a bilayer of WSiGeN4 (N-Si-N-W-N-Ge-N from the bottom) on WSi2N4 in AbBcBbA BaAcAaB stacking (sites lettered from the bottom, anions in capitals, strained to a common lattice) was studied in rev-vdW-DF2 (remark: not checked against measurements), where its spacing of the atomic planes bounding the van der Waals gap equals 2.874 Å, its electrostatic potential offset between vacuum plateaus (top minus bottom) equals -545.1 mV, its rigid-layer shear mode frequency equals 20.8 cm⁻¹ and its interlayer breathing mode of rigid layers equals 28.1 cm⁻¹.

Within rev-vdW-DF2, an α-In2Se3-type In2S3 bilayer with AbBcA BaCcB stacking and the fourfold-coordinated cations of both layers away from the interface (anion sites in capitals, lowest plane first, at a biaxial strain of -4%) (remark: not checked against measurements; a layer's own planes slip at some shifts, so it may keep its form only by symmetry) is found to have a spacing of the atomic planes bounding the van der Waals gap of 2.966 Å, an electrostatic potential offset between vacuum plateaus (top minus bottom) of 12.6 mV, a rigid-layer shear mode frequency of 13.8 cm⁻¹, an interlayer breathing mode of rigid layers of 25.3 cm⁻¹ and a difference in mean electrostatic potential at the atomic sites (upper layer minus lower) of 12.5 mV.

Within LDA, a bilayer of α-In2Se3-type Ga2Te3 (fourfold side up) on α-In2Se3-type Ga2Te3 (fourfold side down) in AbBcA BcAaB stacking (sites lettered from the bottom, anions in capitals) (remark: not checked against measurements; rough, as the gap is nearly or fully closed; a layer's own planes slip at some shifts, so it may keep its form only by symmetry) is found to have a spacing of the atomic planes bounding the van der Waals gap of 2.807 Å, a rigid-layer shear mode frequency of 16.8 cm⁻¹ and an interlayer breathing mode of rigid layers of 21.8 cm⁻¹.

Within optB86b-vdW, a bilayer of PtSSe (Se-Pt-S from the bottom) on H-MoTe2 in AbA BaC stacking (bottom-up stacking notation, uppercase anions, strained into a commensurate 1×1 cell) (remark: not checked against measurements; sensitive to the choice of valence shells) is found to have a spacing of the atomic planes bounding the van der Waals gap of 3.250 Å.

Within rev-vdW-DF2, a bilayer of GaSe-type GaInSe2 (Se-In-Ga-Se from the bottom) on SnSe2 in AbC AbbA stacking (bottom-up stacking notation, uppercase anions, strained into a commensurate 1×1 cell) (remark: not checked against measurements; sensitive to the choice of valence shells) is found to have a spacing of the atomic planes bounding the van der Waals gap of 2.986 Å.

Within rev-vdW-DF2, parallel-stacked bilayer GaSe in the AbbA BccB configuration (anion sites in capitals, lowest plane first, at a biaxial strain of +4%) (remark: not checked against measurements; sensitive to the choice of valence shells) is found to have a spacing of the atomic planes bounding the van der Waals gap of 3.123 Å.

a bilayer of α-In2Se3-type Al2Te3 (fourfold side down) in AbBcA BaAcB stacking (bottom-up stacking notation, uppercase anions) was studied in optB86b-vdW (remark: not checked against measurements; rough, as the gap is nearly or fully closed; sensitive to the choice of valence shells), where its spacing of the atomic planes bounding the van der Waals gap equals 3.438 Å.

Within rev-vdW-DF2, a bilayer of GaSe-type In2SSe (S-In-In-Se from the bottom) on InSe in AbbA BaaB stacking (sites lettered from the bottom, anions in capitals, strained to a common lattice) (remark: not checked against measurements; sensitive to the choice of valence shells) is found to have a spacing of the atomic planes bounding the van der Waals gap of 3.018 Å.

Within optB86b-vdW, HfSSe(Se-Hf-S)/HfS2 in AbC AbC stacking, HfSSe on top and its atoms listed from the bottom (bottom-up stacking notation, uppercase anions, strained into a commensurate 1×1 cell) (remark: not checked against measurements; sensitive to the choice of valence shells) is found to have a spacing of the atomic planes bounding the van der Waals gap of 2.996 Å.

an In2SeTe bilayer of GaSe-type layers in AbbA BaaB stacking, the lower layer Se-In-In-Te and the upper Te-In-In-Se from the bottom (bottom-up stacking notation, uppercase anions) was studied in r²SCAN+rVV10 (remark: not checked against measurements), where its spacing of the atomic planes bounding the van der Waals gap equals 3.443 Å, its rigid-layer shear mode frequency equals 11.5 cm⁻¹ and its interlayer breathing mode of rigid layers equals 21.3 cm⁻¹.

Within rev-vdW-DF2, a bilayer of BiTeCl (Te-Bi-Cl from the bottom) in AbC AbC stacking (bottom-up stacking notation, uppercase anions) (remark: not checked against measurements; sensitive to the choice of valence shells) is found to have a spacing of the atomic planes bounding the van der Waals gap of 2.949 Å.

a bilayer of PtSSe (Se-Pt-S from the bottom) on PtS2 in AbC AbC stacking (sites lettered from the bottom, anions in capitals, strained to a common lattice) was studied in optB86b-vdW (remark: not checked against measurements; sensitive to the choice of valence shells), where its spacing of the atomic planes bounding the van der Waals gap equals 2.695 Å.